At the PBE level, Zr2BiCsO6 in P4/mmm, no. 123 shows a density of 6.947 g/cm³, a mean distance to the nearest neighbour of 2.252 Å, a lattice constant a of 4.215 Å, a lattice constant c of 8.346 Å and a mean distance from the Cs site to its 12 nearest neighbours of 3.125 Å.
According to PBE+D3(BJ), lithium metaarsenite in P3m1, no. 156 has a density of 3.647 g/cm³, a mean distance to the nearest neighbour of 1.930 Å, a lattice constant a of 3.623 Å, a lattice constant c of 4.559 Å and a mean distance from the As site to its 4 nearest neighbours of 2.012 Å.
According to PBEsol, CuLi4F5 in I4/mmm, no. 139 has a density of 3.367 g/cm³, a mean distance to the nearest neighbour of 1.985 Å, a lattice constant a of 2.914 Å and a mean distance from the Cu site to its 4 nearest neighbours of 2.061 Å.
According to r2SCAN, CSi7 in P3m1, no. 156 has a density of 2.460 g/cm³, a mean distance to the nearest neighbour of 2.183 Å, a lattice constant a of 3.649 Å, a lattice constant c of 12.21 Å and a mean distance from the C site to its 4 nearest neighbours of 2.118 Å.
According to PBEsol, Cu3CdS4 in P3m1, no. 156 has a density of 4.799 g/cm³, a mean distance to the nearest neighbour of 2.268 Å, a lattice constant a of 3.725 Å, a lattice constant c of 24.83 Å and a mean distance from the Cu site to its 4 nearest neighbours of 2.250 Å.
At the PBE level, tetragonal perovskite lead titanate shows a density of 7.162 g/cm³, a mean distance to the nearest neighbour of 1.993 Å, a lattice constant a of 3.842 Å, a lattice constant c of 4.761 Å and a shortest distance from Pb to another atom of 2.488 Å. Measurements on it find a density of 7.72 g/cm³ (ceramic) and a = 3.896, c = 4.136 Å (tetragonal perovskite type).
According to PBE, W2TeO9 in Cm, no. 8 has a density of 5.830 g/cm³, a mean distance to the nearest neighbour of 1.882 Å, a lattice constant a of 14.78 Å, a lattice constant b of 7.636 Å, a lattice constant c of 7.468 Å and a β of the conventional cell of 120.2 °.
At the PBE level, Li3GeC2 in Imm2, no. 44 shows a density of 2.111 g/cm³, a mean distance to the nearest neighbour of 1.882 Å, a lattice constant a of 4.010 Å, a lattice constant b of 5.639 Å, a lattice constant c of 16.35 Å and a mean distance from the Ge site to its first shell of neighbours of 1.763 Å.
According to PBE, ZrCo2Si2 in I4/mmm, no. 139 has a density of 6.507 g/cm³, a mean distance to the nearest neighbour of 2.374 Å, a lattice constant a of 3.742 Å, a lattice constant c of 9.668 Å and a mean distance from the Zr site to its 16 nearest neighbours of 2.977 Å.
At the r2SCAN+rVV10 level, SnCdS2 in P4/nmm, no. 129 (P = 2 GPa) shows a density of 5.461 g/cm³, a mean distance to the nearest neighbour of 2.663 Å and a mean distance from the Cd site to its 4 nearest neighbours of 2.599 Å.
According to PBE, In4BPAs4 in I4mm, no. 107 has a density of 5.918 g/cm³, a mean distance to the nearest neighbour of 2.508 Å, a lattice constant a of 3.969 Å, a lattice constant c of 28.53 Å and a mean distance from the B site to its 6 nearest neighbours of 2.524 Å.
According to PBEsol, PtSe in F-43m, no. 216 has a density of 10.28 g/cm³, a mean distance to the nearest neighbour of 2.432 Å, a lattice constant a of 5.616 Å and a shortest distance from Pt to another atom of 2.432 Å.